According to transition-state theory on rev-vdW-DF2//r²SCAN+rVV10, the reaction O-H* + HfCl4 → O-HfCl3* + HCl at a full inhibitor layer of 1,3-dimethylimidazol-2-ylidene (bound by IMe + H* → C5H9N2*; 0.7 per nm²) on amorphous SiO2 surface with an OH density of 4.1 nm⁻² (1.45 nm² cell, gas at 10 Pa) (remark: not checked against measurements; one patch of a glass that a learned potential made; the slab has a lower form; with estimated vibrations) has a log₁₀ of the net reaction rate per surface site (s⁻¹) at 150 °C, side reactions ignored of 3.8, a log₁₀ of the net reaction rate per surface site (s⁻¹) at 250 °C, side reactions ignored of 4.1 and a log₁₀ of the net reaction rate per surface site (s⁻¹) at 350 °C, side reactions ignored of 4.1. According to transition-state theory on r²SCAN+rVV10, the reaction N-H* + MoCl5 → N-MoCl4* + HCl at a full inhibitor layer of 1,2,4-triazole (bound by triazole + NH2* → C2H2N3* + NH3; 3.4 per nm²) on a-Si3N4 with an areal density of 4.3 per nm² for NH2 and 4.3 per nm² for NH (1.16 nm² cell, gas at 10 Pa) (remark: not checked against measurements; its edge-sharing tetrahedra may be unusually reactive; one patch of a glass that a learned potential made; the slab has a lower form; with estimated vibrations) has a log₁₀ of the net reaction rate per surface site (s⁻¹) at 250 °C, side reactions ignored of -16.5, a log₁₀ of the net reaction rate per surface site (s⁻¹) at 400 °C, side reactions ignored of -13.2 and a log₁₀ of the net reaction rate per surface site (s⁻¹) at 550 °C, side reactions ignored of -11.2. At the transition-state theory on rev-vdW-DF2//r²SCAN+rVV10 level, the reaction [C2H3O2]* + Ru(cymene)(chd) → [C2H3O2]Ru(cymene)* + chd (Ru(cymene)(chd) = (1,3-cyclohexadiene)(p-cymene)ruthenium) at a full inhibitor layer of acetic acid (bound by AcOH → C2H3O2* + ½ H2; 7.6 per nm²) on bare Ru(0001) (1.57 nm² cell, gas at 10 Pa) (remark: not checked against measurements; a spectator ligand has slipped on or left its metal; from a constrained structure, not a true saddle; the constraint may raise the top; with estimated vibrations) shows a log₁₀ of the net reaction rate per surface site (s⁻¹) at 150 °C, side reactions ignored of -35.4, a log₁₀ of the net reaction rate per surface site (s⁻¹) at 250 °C, side reactions ignored of -28.9 and a log₁₀ of the net reaction rate per surface site (s⁻¹) at 350 °C, side reactions ignored of -24.5.